{"formula": "CsICl₆", "sg": "#166", "xc": "DFT (LDA)", "elastic constant C13 [GPa]": 10.93, "elastic constant C33 [GPa]": 46.20, "elastic constant C44 [GPa]": 5.52, "Poisson's ratio (Hill average)": 0.322, "longitudinal speed of sound in a polycrystal [km/s]": 3.003, "transverse speed of sound in a polycrystal [km/s]": 1.539}
{"formula": "ScRbTe₂", "sg": "#194", "xc": "DFT-HSE06", "formation energy [eV per atom]": -1.45}
{"formula": "AlIn₃N₄", "sg": "#156", "case": "tin on the aluminum site (site 2 of 2), 12.5% Sn", "xc": "DFT-r2SCAN", "lattice constant a [Å]": 3.448, "lattice constant c [Å]": 22.43, "mean distance from the doped site to its 4 nearest neighbours [Å]": 2.131, "change in volume per atom [%]": 1.148}
{"formula": "CaZn2Al2", "sg": "I4/mmm", "xc": "DFT (LDA)", "remark": "doubtful: it includes the strain energy of another functional's geometry", "formation energy [eV per atom]": -0.32}
{"formula": "Ti₅O₂", "sg": "#15", "xc": "MACE-MPA-0 (machine-learned potential)", "volume [Å³ per atom]": 13.0}
{"formula": "VW₃S₄Se₄", "sg": "#156", "case": "neutral tungsten vacancy defect (next to 6 Se), 36-atom cell, from the pure elements", "xc": "MACE-MPA-0 (machine-learned potential)", "remark": "doubtful: it includes the strain energy of another functional's geometry", "formation energy [eV]": 2.88}
{"formula": "MgZrO₃ (magnesium zirconate)", "sg": "#148", "case": "(112̄0) surface plane, 10.7 Å film", "xc": "HISS", "electron affinity [eV]": 2.20}
{"formula": "beta-zinc molybdate", "case": "tungsten on the molybdenum site, 1 in 4", "xc": "DFT (LDA)", "computed widest gap near the Fermi level [eV]": 2.279, "computed gap between filled and empty levels [eV]": 2.279, "experimental value": "undoped ZnMoO4 (wolframite, P2/c): band gap = 3.22 eV"}
{"formula": "Al₅Pd₂Zr", "sg": "#139", "xc": "EAM (force field)", "remark": "doubtful: it relaxed to a cell whose proportions differ from the given one's by over 8%", "lowest optical phonon at the zone centre (negative if imaginary) [cm⁻¹]": 76.62}
{"formula": "La₆As₃BiSb₂", "sg": "#12", "xc": "DFT-PBEsol", "volume [Å³ per atom]": 31.4}
{"formula": "Zr₂N₂O", "sg": "#12", "xc": "SevenNet-0 (machine-learned potential)", "formation energy [eV per atom]": -2.04}
{"formula": "PtSnSe₄", "sg": "#164", "case": "neutral selenium vacancy defect (site 1 of 4), 48-atom cell, from the pure elements", "xc": "HSE06+D3(BJ)", "remark": "doubtful: it includes the strain energy of another functional's geometry", "formation energy [eV]": 2.60}